Computed values

r2SCAN gives an O atom (bonded to 1 In, 1 Ga and 2 Zn; 3.60 Å from the defect) at interstitial H (charge +1; as a hydroxyl; nearest metals In at 2.4 Å, Zn at 2.5 Å, Zn at 2.6 Å, In at 2.6 Å and Ga at 2.7 Å) in amorphous InGaZnO4 (remark: such values missed their lab check; a learned potential made the glass) a ¹⁷O quadrupole coupling constant (C_Q) of 3.11 MHz and an asymmetry parameter η of the electric field gradient tensor of 0.70.